## HfO2 (Pca21), Ta replacing Hf, spin state with total moment 1 μB for defect charge 0 and 2 μB for defect charge -1
r²SCAN results
remark: this method missed its lab check
transition level above valence band (0/-1): 4.31 eV
transition level below conduction band (0/-1): 0.63 eV

## 4H-SiC, Ru replacing Si, 2b site, CN = 4 (C), d_avg = 1.89 Å
HSE06 results
remark: less sure for a partly filled d or f shell; the host's gap may be too narrow
transition level above valence band (+1/0): 0.71 eV
transition level below conduction band (+1/0): 2.43 eV
transition level above valence band (0/-1): 2.69 eV
transition level below conduction band (0/-1): 0.45 eV